First-principles data

At the ωB97M-V//ωB97X-D3(BJ) level, the H⁻ + SiF₂⁺ ion-pair channel of gas-phase SiHF₂ under electron impact (remark: not checked against measurements) shows a thermodynamic threshold energy at 0 K of 11.58 eV. At the ωB97M-V//ωB97X-D3(BJ) level, the gas-phase dissociative electron attachment e⁻ + GaCl(OH2) → Ga(OH2)⁻ (as loosely held pieces) + Cl (remark: not checked against measurements) shows a thermodynamic threshold energy at 0 K of 4.51 eV. According to B2GP-PLYP-D3(BJ)//ωB97X-D3(BJ), the process e⁻ + SnH₃(NH₂) → SnH₃ + NH₂⁻ (dissociative attachment, gas phase) (remark: not checked against measurements) has a thermodynamic threshold energy at 0 K of 2.46 eV. According to PBE0-D3(BJ)//ωB97X-D3(BJ), electron-impact ion-pair formation from gas-phase SbH₂(NCO) yielding SbH₂⁺ and NCO⁻ (remark: not checked against measurements) has a thermodynamic threshold energy at 0 K of 8.47 eV. At the r2SCAN-D4//ωB97X-D3(BJ) level, the gas-phase dissociative ionization e⁻ + SiH2(NHMe2) → SiH2⁺ + HNMe2 + 2 e⁻ (remark: not checked against measurements) shows a thermodynamic threshold energy at 0 K of 10.41 eV. According to r2SCAN-D4//ωB97X-D3(BJ), dissociative electron ionisation of isolated GaCl₂(NH₂) (products: GaCl₂, NH₂⁺, 2 e⁻) (remark: not checked against measurements) has a thermodynamic threshold energy at 0 K of 14.54 eV. At the B2GP-PLYP-D3(BJ)//ωB97X-D3(BJ) level, gas-phase negative ion formation via e⁻ + WCl₂Br₃ → WClBr₃ + Cl⁻ (remark: not checked against measurements) shows a thermodynamic threshold energy at 0 K of -0.67 eV. According to PBE0-D3(BJ)//ωB97X-D3(BJ), gas-phase negative ion formation via e⁻ + AsFCl₂ → AsCl₂ + F⁻ (remark: not checked against measurements) has a thermodynamic threshold energy at 0 K of 1.16 eV. At the r2SCAN-D4//ωB97X-D3(BJ) level, the gas-phase dissociative ionization e⁻ + Rh(acac)(C4H6) → Rh(C4H6)⁺ + acac + 2 e⁻ (acac: acetylacetonato, ligand: butadiene) (remark: not checked against measurements) shows a thermodynamic threshold energy at 0 K of 10.72 eV. At the PBE0-D3(BJ)//ωB97X-D3(BJ) level, the gas-phase dissociative electron attachment e⁻ + CClI → CI⁻ + Cl (remark: not checked against measurements) shows a thermodynamic threshold energy at 0 K of 1.64 eV. According to CCSD(T)//ωB97X-D3(BJ), the H⁻ + CF₃⁺ ion-pair channel of gas-phase CHF₃ under electron impact (remark: not checked against measurements) has a thermodynamic threshold energy at 0 K of 12.85 eV. At the ωB97M-V//ωB97X-D3(BJ) level, the CoCl⁻ + NH₂ channel of dissociative attachment to CoCl(NH₂) in the gas phase (remark: not checked against measurements) shows a thermodynamic threshold energy at 0 K of 1.92 eV.